Calculated properties

r²SCAN on HSE06 geometries run on α-quartz silicon dioxide, Cu(Si), charge +1, spin 2, about C2 symmetry, nucleus: O with 1 Si at 1.65 Å and 1 Cu at 1.74 Å, 1.74 Å from the atom with the most spin, mean of 2 alike (remark: a lower, rearranged state exists) finished: CQ(¹⁷O) = 4.50 MHz, Voronoi spin population of the atom = 0.463 electrons
hybrid DFT (HSE06) run on an O vacancy near the interface of monoclinic HfO2(001) on amorphous SiO2, 0.8 Å into the monoclinic HfO2 from interface 2, at a site bonded to 2 Hf (remark: one site in one model; this method missed its lab check) finished: a_iso (177Hf, atom with the most spin, q = -1) = 68.1 MHz